Calculated properties

[r2SCAN+rVV10] bare (110) face of GaAs, surface Ga atom (bonded to 3 As, and to O of the adsorbate; 0.4 Å below the adsorbate-free surface's top heavy atom; one of 3 alike) beside reacted N2O (split into N2 (with no bond to the surface) and O (on Ga)), coverage 0.74 per nm² (remark: other products may be lower): shortest bond length Ga-As = 2.45 Å, longest bond length Ga-As = 2.65 Å, bond length Ga-O (to the adsorbate) = 2.01 Å
[r2SCAN+rVV10] bare (110) face of In0.5Ga0.5As, surface Ga atom (bonded to 3 As, and to O of the adsorbate; 0.6 Å below the adsorbate-free surface's top heavy atom) beside intact adsorbed H2O, coverage 0.69 per nm² (remark: the alloy is an ordered stand-in): shortest bond length Ga-As = 2.45 Å, longest bond length Ga-As = 2.46 Å, bond length Ga-O (to the adsorbate) = 2.14 Å